DFT results

Crystal; Symmetry; Case; Functional; Remark; Result
GaAlBAs3; Cm; (010) surface, 5.6 Å film; PET-OMAD-S (machine-learned potential); -; surface energy 0.7 J/m2
Sc4O; C2/c, No. 15; substitutional lutetium impurity at the scandium site (14-fold site), 1 in 24; HSE06; -; DOS near EF (about ±0.4 eV) 1.054 states/eV per atom
GdCuGa3; I4mm; (100) surface, 6.1 Å film; HSE06; -; work function φ 4.1 eV
Cd3Zn2S3Te2; Cm; (010) surface, 8.3 Å film; AM05; doubtful: it includes the strain energy of another functional's geometry; surface energy 0.3 J/m2
Ca2La3Ir2; C2/m; (110) surface, 3.7 Å film; r2SCAN; -; surface energy 0.8 J/m2
BaBiSe3; P-1; Br substituting for Se (5-fold site), 1 in 18; r2SCAN-L; doubtful: it includes the strain energy of another functional's geometry; substitution energy -0.3 eV
Ta5Pd; P-1, No. 2; -; r2SCAN+SOC; -; volume per atom 17 A^3/atom
ZrFe5Ga7; Cm; neutral Fe vacancy (next to 3 Fe and 7 Ga), 26-atom cell; r2SCAN; -; "mean outward NN displacement Δr around the defect -0.037 Å; greatest distance moved by any host atom 0.166 Å"
CaRh2GaSi(100) slab; I4mm, No. 107; 6.2 Å film; PBEsol; -; surface energy 1.8 J/m2
Mg2WPd9; P4/mmm, No. 123; -; r2SCAN-L; -; DOS near EF (about ±0.4 eV) 0.662 states/eV per atom
Rb2PdH2(001) slab; I4/mmm, No. 139; 12.7 Å film; optPBE-vdW; -; ionization potential 2.2 eV
Ba2Pd6GeAs; R-3m, No. 166; neutral boron at an interstitial site, 30-atom cell, from the pure elements; vdW-DF2; doubtful: it includes the strain energy of another functional's geometry; ΔEf 2.2 eV
antifluorite Mg2Ge; -; substitutional rhodium impurity at the magnesium site, 6.25% Rh; PBEsol+DMFT; -; "maximum long-time d-shell magnetic moment in the paramagnetic phase 0.133 Bohr magnetons; maximum instantaneous local moment of a d shell 1.131 Bohr magnetons"
Hf2Te3(11-20) slab; R-3, No. 148; 10.3 Å film; PBEsol; -; DOS near EF (about ±0.2 eV) 0.427 states/eV per atom
Ba3ZnN2O(110) slab; P4/mmm, No. 123; 11.5 Å film; r2SCAN+SOC; -; calculated Eg (direct) 0.693 eV
MoReS2Se2; Pm, No. 6; -; TASK; -; DOS near EF (about ±0.2 eV) 0.485 states/eV per atom